Calculated properties

- 4H-SiC (space group P6₃mc) in which Mn replaces 6.25% of the Si atoms (3.0×10²¹ cm⁻³), r2SCAN cell dimensions of the dopant-free crystal, periodic neutral dopants, k site 4-fold coordinated by C, local point group 3m, spin-orbit effects excluded: LAK on r²SCAN geometries (remark: not checked against measurements; another form is close in energy, and other methods may prefer it) calculated mean position of the lowest majority-spin Mn d level in the band gap above the VBM 1.44 eV, calculated bottom of the lowest majority-spin Mn d level in the gap (above the valence band edge) 0.64 eV, calculated E$_{top}$ of the lowest majority-spin Mn d gap level, E − E$_{VBM}$ 2.31 eV, filling of the lowest majority-spin Mn d level in the forbidden gap 54 %, share on Mn of the lowest majority-spin Mn d level in the gap 55 %